Computed values

bare β-Si3N4(10-10), surface N atom (bonded to 3 Si; 2.0 Å below the adsorbate-free surface's top heavy atom; one of 2 alike) beside reacted SiCl4 (split into Cl2Si (on N) and 2 × Cl (on Si)), coverage 0.76 per nm²; r2SCAN ΔSCF on r2SCAN+rVV10 geometries (remark: its lab check passed, but had no case like this; other products may be lower); N 1s core ionization energy (relative to the vacuum level of the surface with no adsorbate, calibrated using one experimental peak): 403.41 eV; N 1s BE shift from the substrate signal: -0.10 eV; N 1s initial-state shift vs. the substrate line: 0.07 eV; relaxation contribution to the N 1s chemical shift with respect to the substrate peak: -0.17 eV